DFT results

With r2SCAN, we obtain for trigonal Sc6Sn2O [P-3m1] (remark: the magnetic order is undecided) a highest magnetic moment on any atom of 0.36 μB, a net magnetization of 0.32 T, an abs((N_↑ − N_↓)/(N_↑ + N_↓)) at EF of 1 % and an energetic preference for ferromagnetism over the lowest-lying alternative ordering of 4 meV per magnetic atom.
Calculations on Ba3Fe2O8 [C2/m] with r2SCAN+U yield a highest magnetic moment on any atom of 2.35 μB, a net magnetization of 0.00 T and an energetic preference for ferromagnetism over the lowest-lying alternative ordering of -3 meV per magnetic atom.
With r2SCAN+U, we obtain for monoclinic TiV2O6 [Cm] a highest magnetic moment on any atom of 0.78 μB, a net magnetization of 0.00 T and an energetic preference for ferromagnetism over the lowest-lying alternative ordering of -1 meV per magnetic atom.
Calculations on Ti2PdSn [I4/mmm] with r2SCAN yield a highest magnetic moment on any atom of 0.87 μB, a net magnetization of 0.37 T, an abs((N_↑ − N_↓)/(N_↑ + N_↓)) at EF of 53 % and an energetic preference for ferromagnetism over the lowest-lying alternative ordering of 10 meV per magnetic atom.
Calculations on Sc2CrZr3N6 [P2/m] with r2SCAN yield a highest magnetic moment on any atom of 2.32 μB, a net magnetization of 0.00 T, an abs((N_↑ − N_↓)/(N_↑ + N_↓)) at EF of 0.00 % and an energetic preference for ferromagnetism over the lowest-lying alternative ordering of -5.6 meV per magnetic atom.
Calculations on cubic Zr3Co4Al8 [Fm-3m] with r2SCAN (remark: the magnetic order is undecided) yield a highest magnetic moment on any atom of 0.30 μB, a net magnetization of 0.01 T, an abs((N_↑ − N_↓)/(N_↑ + N_↓)) at EF of 14 % and an energetic preference for ferromagnetism over the lowest-lying alternative ordering of 0.0 meV per magnetic atom.
Calculations on Gd2YMg2Si3O11N [I-4] with r2SCAN (remark: the magnetic order is undecided) yield a highest magnetic moment on any atom of 6.86 μB, a net magnetization of 0.00 T and an energetic preference for ferromagnetism over the lowest-lying alternative ordering of 0.0 meV per magnetic atom.
With r2SCAN+U, we obtain for orthorhombic MgV3O7 [Pnma] (remark: the magnetic order is undecided) a highest magnetic moment on any atom of 0.72 μB, a net magnetization of 0.00 T and an energetic preference for ferromagnetism over the lowest-lying alternative ordering of 0.0 meV per magnetic atom.
With r2SCAN, we obtain for tetragonal Ru2PtZn6 [I4/mmm] (remark: the magnetic order is undecided) a highest magnetic moment on any atom of 0.33 μB, a net magnetization of 0.07 T, an abs((N_↑ − N_↓)/(N_↑ + N_↓)) at EF of 14 % and an energetic preference for ferromagnetism over the lowest-lying alternative ordering of 1 meV per magnetic atom.
With r2SCAN+rVV10, we obtain for RbGdIn8Ga2Te12 [C2] (remark: the magnetic order is undecided) a highest magnetic moment on any atom of 7.04 μB, a net magnetization of 0.10 T and an energetic preference for ferromagnetism over the lowest-lying alternative ordering of 0.0 meV per magnetic atom.
With r2SCAN, we obtain for tetragonal Fe13Ir3 [P4/mmm] a highest magnetic moment on any atom of 2.99 μB, a net magnetization of 2.27 T, an abs((N_↑ − N_↓)/(N_↑ + N_↓)) at EF of 19 % and an energetic preference for ferromagnetism over the lowest-lying alternative ordering of 111 meV per magnetic atom.
With r2SCAN+U+rVV10, we obtain for tetragonal Cu(NO3)2 [I41/a] a highest magnetic moment on any atom of 0.69 μB, a net magnetization of 0.09 T and an energetic preference for ferromagnetism over the lowest-lying alternative ordering of 1 meV per magnetic atom.
Calculations on tetragonal Mn2Ti3SnO12 [P-421m] with r2SCAN yield a highest magnetic moment on any atom of 2.50 μB, a net magnetization of 0.00 T and an energetic preference for ferromagnetism over the lowest-lying alternative ordering of -3 meV per magnetic atom.
Calculations on monoclinic CuFe7Si4O16 [Pc] with r2SCAN+U yield a highest magnetic moment on any atom of 3.50 μB, a net magnetization of 0.00 T and an energetic preference for ferromagnetism over the lowest-lying alternative ordering of -14 meV per magnetic atom.
With r2SCAN, we obtain for trigonal In3Ga8CmF36 [P321] (remark: the magnetic order is undecided) a highest magnetic moment on any atom of 6.35 μB, a net magnetization of 0.13 T and an energetic preference for ferromagnetism over the lowest-lying alternative ordering of 0.0 meV per magnetic atom.
With r2SCAN, we obtain for monoclinic NaAg16Hg6TcSi8O32 [C2] (remark: the magnetic order is undecided) a highest magnetic moment on any atom of 2.10 μB, a net magnetization of 0.05 T and an energetic preference for ferromagnetism over the lowest-lying alternative ordering of 0.0 meV per magnetic atom.
With r2SCAN+rVV10, we obtain for monoclinic La5RhTe4 [C2/m] (remark: the magnetic order is undecided) a highest magnetic moment on any atom of 0.03 μB, a net magnetization of 0.01 T and an abs((N_↑ − N_↓)/(N_↑ + N_↓)) at EF of 0.00 %.
Calculations on orthorhombic KZr2Se3S [Cmcm] with r2SCAN+rVV10 yield a highest magnetic moment on any atom of 0.12 μB, a net magnetization of 0.03 T and an abs((N_↑ − N_↓)/(N_↑ + N_↓)) at EF of 57 %.
With r2SCAN+U+rVV10, we obtain for CoCl2 [P42/nmc] a highest magnetic moment on any atom of 2.57 μB, a net magnetization of 0.00 T and an energetic preference for ferromagnetism over the lowest-lying alternative ordering of -27.2 meV per magnetic atom. In the lab, CoCl2 (rhombohedral, R-3m) shows an ordered moment of 3 μB (for Co, neutron diffraction).
Calculations on rhombohedral Ba5Ru2O9I2 [R3m] with r2SCAN+rVV10 yield a highest magnetic moment on any atom of 1.41 μB, a net magnetization of 0.00 T and an energetic preference for ferromagnetism over the lowest-lying alternative ordering of -24 meV per magnetic atom.
With r2SCAN+U, we obtain for orthorhombic Sr2CuO3 [Immm] a highest magnetic moment on any atom of 0.53 μB, a net magnetization of 0.00 T and an energetic preference for ferromagnetism over the lowest-lying alternative ordering of -175 meV per magnetic atom. Experiment gives it an ordered moment of 0.06 μB (for Cu).
Calculations on Co2ScAl3O8 [P21] with r2SCAN+U yield a highest magnetic moment on any atom of 2.56 μB, a net magnetization of 0.00 T and an energetic preference for ferromagnetism over the lowest-lying alternative ordering of -16 meV per magnetic atom.
Calculations on tetragonal ReAl2 [I4/mmm] with r2SCAN yield a highest magnetic moment on any atom of 0.49 μB, a net magnetization of 0.23 T and an abs((N_↑ − N_↓)/(N_↑ + N_↓)) at EF of 54 %.
With r2SCAN, we obtain for orthorhombic K24Ir8O33 [Amm2] (remark: the magnetic order is undecided) a highest magnetic moment on any atom of 0.66 μB, a net magnetization of 0.08 T and an energetic preference for ferromagnetism over the lowest-lying alternative ordering of -1 meV per magnetic atom.
Calculations on orthorhombic Ba15Ru3O19 [Pmmm] with r2SCAN (remark: the magnetic order is undecided) yield a highest magnetic moment on any atom of 1.34 μB, a net magnetization of 0.10 T, an abs((N_↑ − N_↓)/(N_↑ + N_↓)) at EF of 100 % and an energetic preference for ferromagnetism over the lowest-lying alternative ordering of 0.7 meV per magnetic atom.
With r2SCAN, we obtain for orthorhombic TaFeAl [Imma] a highest magnetic moment on any atom of 2.25 μB, a net magnetization of 0.00 T, an abs((N_↑ − N_↓)/(N_↑ + N_↓)) at EF of 0.00 % and an energetic preference for ferromagnetism over the lowest-lying alternative ordering of -17 meV per magnetic atom.
With r2SCAN, we obtain for orthorhombic MnAl2GeN4 [Pmn21] a highest magnetic moment on any atom of 3.92 μB, a net magnetization of 0.00 T and an energetic preference for ferromagnetism over the lowest-lying alternative ordering of -22 meV per magnetic atom.
With r2SCAN, we obtain for tetragonal Fe7Ga [I4/mmm] a highest magnetic moment on any atom of 2.71 μB, a net magnetization of 2.19 T, an abs((N_↑ − N_↓)/(N_↑ + N_↓)) at EF of 35 % and an energetic preference for ferromagnetism over the lowest-lying alternative ordering of 81 meV per magnetic atom.
Calculations on monoclinic V3(PO4)2 [P21/c] with r2SCAN+U yield a highest magnetic moment on any atom of 2.27 μB, a net magnetization of 0.00 T and an energetic preference for ferromagnetism over the lowest-lying alternative ordering of -35 meV per magnetic atom.
Calculations on hexagonal Nd3MnSi5 [P-62m] with r2SCAN (remark: 4f moments left out) yield a highest magnetic moment on any atom of 3.18 μB, a net magnetization of 0.19 T, an abs((N_↑ − N_↓)/(N_↑ + N_↓)) at EF of 9 % and an energetic preference for ferromagnetism over the lowest-lying alternative ordering of 4 meV per magnetic atom.
With r2SCAN0, we obtain for monoclinic Sr3Y8MnF32 [Pm] (remark: the magnetic order is undecided) a highest magnetic moment on any atom of 4.36 μB and a net magnetization of 0.10 T.
With r2SCAN, we obtain for rhombohedral W2Ni3Si [R-3m] a highest magnetic moment on any atom of 0.40 μB, a net magnetization of 0.21 T, an abs((N_↑ − N_↓)/(N_↑ + N_↓)) at EF of 6 % and an energetic preference for ferromagnetism over the lowest-lying alternative ordering of 5 meV per magnetic atom.